DFT results

Calculations on Cu on Si's site in α-quartz SiO2 (space group P3221) (with the pure elements as reservoirs) with rev-vdW-DF2 with HSE06 band edges (remark: not checked against measurements) yield a midgap formation energy of 9.05 eV and an equilibrium charge state for a mid-gap Fermi level of -1 e. With RPBE//rev-vdW-DF2, we obtain for CH3C(C)CC(CH2)CH2* → CH3C(C)CC(CH)CH2* + H* on Ru(10-15) an activation barrier relative to the adsorbed reactant of 0.66 eV. Calculations on Cd on Hf's site in monoclinic HfO2 (space group P21/c) (net spin 1 μB at charge -1 and 0 μB at charge -2) with HISS + one-dimensional multiphonon theory with HSE06 coupling (remark: one charge is never the lowest (negative U); the host also self-traps holes; from an extrapolated curve; other routes probably dominate; such values missed their lab check badly, and real capture can be far faster) yield a direct nonradiative multiphonon hole capture cross section at T = 300 K, initial charge state -2 of 9.8e-16 cm². Calculations on the reaction Si-CH3 + H2 → Si-H + CH4 of one molecule with one Si-CH3 bond in organosilica glass (SiCOH) with Si:CH3 = 3:2 (model composition Si27C18O45H54) (at one 1.83 Å bond picked for a low transition state, with the attacked Si bonded to 3 O and 1 C, and the leaving C to 3 H and 1 Si at angles of 110°, 111° and 113° to the bond, before the molecule comes) with r2SCAN+rVV10 (remark: the glass is a bond-switching model) yield an atoms-in-molecules (AIM) charge on the Si undergoing attack of 3.15 e and a Bader effective charge of the departing C atom of -0.80 e. Calculations on the reactant complex of the gas-phase ligand exchange Al(CH3CH(CH3)O)(CH3)2 + Zn(C2H5)2 → Al(CH3CH(CH3)O)(C2H5)(CH3) + Zn(C2H5)(CH3) (singlet state) with PW6B95-D3(BJ)//ωB97X-D3(BJ) (remark: not checked against measurements) yield a ΔH(298 K) relative to separated reactants of -85.3 kJ mol⁻¹. Calculations on an added aluminum atom in amorphous SiO2 with OH/Si = 1/6 (Fermi level in the centre of the gap) with DFT-r2SCAN (remark: not checked against measurements; the glass is a bond-switching model) yield a preferred charge state of 1 e. Calculations on interstitial F in HfZrO4 (space group Cmmm) with DD-RSH-CAM (remark: a lower state may be missing; the guest may have taken a host atom's site; this method missed its lab check) yield a most positive stable charge of 1 e. With DFT (LDA), we obtain for GaN (wurtzite), B content 16.7% of cation sites ((0001)-oriented film at +1% biaxial strain, single Ga40B8N48 special quasirandom structure) (remark: not checked against measurements; linear only in small fields) a clamped static relative permittivity perpendicular to the c axis of 10.40 and a static dielectric constant along c at fixed strain of 11.43. Calculations on amorphous Na2Si2O5 with one added Al atom (net charge +3, mean of the cells) with DFT-r2SCAN (remark: a learned potential made the glass) yield an atoms-in-molecules charge of Al in the pre-migration state of 2.59 e, a total magnetisation at the starting point of the migration path of 0 Bohr magnetons, a nearest-neighbor distance of Al in the initial state of migration of 1.73 Å and a host strain energy at the start of the migration path of 7.91 eV. Calculations on an O atom (bonded to 4 In; to 3 In without the defect; 2.94 Å from the defect) at interstitial H (charge -1; as a hydroxyl; nearest metals In at 2.6 Å, In at 2.7 Å, In at 2.7 Å, Zn at 2.9 Å and Zn at 3.1 Å) in non-crystalline In-Zn oxide of metal composition In:Zn = 1:1 with DFT-r2SCAN (remark: not checked against measurements; a learned potential made the glass; metals trap two of the electrons, and in HSE06 such forms are almost never as stable as charge +1; includes a lasting rearrangement of the glass; without the cell's charged background, about 0.2 eV higher per unit of positive charge; with the core hole its sign may differ) yield an initial-state O 1s core-level binding energy shift relative to the O average in the defect-free film of -0.07 eV and an initial-state O 1s core-level shift (CLS) from the same atom's binding energy in the pristine structure of 0.06 eV. With optB88-vdW//rev-vdW-DF2, we obtain for Rh(CO)3 adsorbed on Rh(111) precovered with 4.0 CO per nm² (1.01 nm² cell) (remark: the same calculation in rev-vdW-DF2 missed its lab check on clean surfaces) a reaction energy to form it from solid rhodium and gaseous CH4, H2O and H2 of 3.28 eV and an adsorption energy penalty vs. the clean surface (positive = weaker binding) of 0.09 eV. Calculations on interstitial W in W5Si3 (space group I4/mcm) with RPBE (remark: not checked against measurements; its lowest form is W on Si's site plus Si interstitial) yield an effective energy of formation of the defect at 300 °C, stoichiometric crystal of 4.72 eV and a pair binding energy (W on Si's site and Si interstitial, positive if bound) of 0.72 eV.